slab of Ge(111) whose top-layer atoms are each capped with one H, etch step (*Ge)SiH(OH)2 + H2O(g) → *GeH + SiH(OH)3(g) (H2O breaking the last Si-Ge back bond), supercell cross-section 1.25 nm² | HSE06-D3(BJ)//r2SCAN+rVV10 with a CCSD(T) cluster correction (remark: not checked against measurements) | binding energy of the reactant to the surface (negative if bound): -0.37 eV | energy of reaction for infinitely separated reactants and products: -0.72 eV | ΔE_rxn from isolated reactants to adsorbed products (before desorption): -0.99 eV | energy required to desorb the volatile reaction product: 0.27 eV